RPBE//rev-vdW-DF2 gives the reaction CCC* → C2* + C* on Ni(111) (remark: not checked against measurements) a reaction energy for separately adsorbed reactants and products of 0.34 eV. rev-vdW-DF2//r2SCAN+rVV10 predicts that the etch step (*Br)2(*O)2(*OH)Zn → the surface without it + ZnBr2(g) (ZnBr2 leaving; once the site has reacted with 2 HBr) on clean wurtzite ZnO(10-10) surface (1.34 nm² surface cell) (remark: not checked against measurements) has a net reaction energy after product desorption of 2.58 eV and a desorption energy of the gaseous reaction product of 2.45 eV. r2SCAN+rVV10//rev-vdW-DF2 gives the reaction SiH3CH3* → CH3* + SiH3* on Ni-terminated δ-Ni2Si(100) (axes b < a < c) precovered with 2.9 PF3 per nm² (surface cell area 1.05 nm²) (remark: not checked against measurements; it may split as it lands; the layer rearranges into a higher form than its reference, and a lower one may exist) a reaction energy for separately adsorbed reactants and products of -0.21 eV. RPBE//r2SCAN+rVV10 predicts that the etch step (*C)3SiH + Cl(g) → (*C)3Si• + HCl(g) (Cl• taking H) on 4H-SiC(0001), with one H on each top Si atom (0.98 nm² cell) (remark: not checked against measurements; on the hexagonally stacked one of this polytype's two terraces; without the halogen atom's spin-orbit coupling) has an E$_{rxn}$ (non-interacting products minus non-interacting reactants) of -0.76 eV.